First-principles data

As3Cd4Na (space group R-3m), mercury substituting for cadmium (Hg_Cd) (3-fold site), substitution level 1/16 by PBEsol → average DOS within approximately ±0.4 eV of the Fermi level 0.087 states/eV per atom
Lu3S4Te2Y (space group C2) by r2SCAN → harmonic average of the effective mass of holes over crystal directions 0.349 m_0, arithmetic mean of the Voigt and Reuss shear moduli 27.54 GPa, Young's modulus (Voigt–Reuss–Hill average) 70.32 GPa, alloy formation enthalpy from the Immm parent compounds Lu2S2Te and Y2S2Te 1.330 meV/atom, Poisson's ratio from the Hill-averaged bulk and shear moduli 0.277, longitudinal sound velocity vl (polycrystalline) 3.935 km/s
Pb5S6Sn (space group C2/m), (010) face, film thickness 6.2 Å by PBEsol (remark: doubtful) → work function 3.82 eV
N8Sc5Y3 (space group C2/m), neutral vacant scandium site (Va_Sc) (site 1 of 3), 32-atom cell, chemical potentials of the pure elements by PBEsol (remark: doubtful) → ΔEf 9.83 eV